cubic Ra2LaReO6 [Fm-3m, no. 225] | HSE06 | volume 16.3 Å³ per atom
Na2TiTeO6 [P21/c] | r2SCAN | density 4.84 g/cm³ | energy above competing phases 18 meV/atom | cohesive energy 4.73 eV/atom
hexagonal Rh3Sn2 [P-6m2, no. 187] | PBE | density 9.89 g/cm³ | energy above competing phases 114 meV/atom | cohesive energy 4.97 eV/atom | states at Fermi level 0.94 per eV per atom
orthorhombic Rb2HfTe3 [Cmc2_1, no. 36] | PBE | density 4.62 g/cm³ | energy above competing phases 9 meV/atom | cohesive energy 3.53 eV/atom